Simulation summary

- RbLiZrBr6 (P-31c): r²SCAN+rVV10 electron density of states mass 7.3 m_e, effective density of conduction states at 300 K 4.9e+20 per cm³, distance to the next conduction band 0.00 eV, hole mass 8.5 m_e, hole density of states mass 18 m_e, effective density of valence states at 300 K 1.9e+21 per cm³